First-principles data

Compound  Space group  System  Theory  Remark  Binding energy to the step (from its best terrace site to its best step site, positive if it gathers at steps) [eV]  Change in the step energy per length (on moving the Ga from the terrace to the step) [meV/Å]  Log10 of the ratio of its best step site's occupancy to its best terrace site's (dilute Boltzmann estimate at 25 °C)  Log10 of the ratio of its best step site's occupancy to its best terrace site's (dilute Boltzmann estimate at 200 °C)  Log10 of the ratio of its best step site's occupancy to its best terrace site's (dilute Boltzmann estimate at 400 °C)
Cu  Fm-3m  solute Ga on the (100) surface, unreconstructed, with the step along [011], on the vicinal (9 -1 1) surface with terraces 11.4 Å wide, one Ga per 7.6 Å of step  DFT-PBEsol  the same calculation in r2SCAN+rVV10 missed its lab check  0.06  -8  1.1  0.7  0.5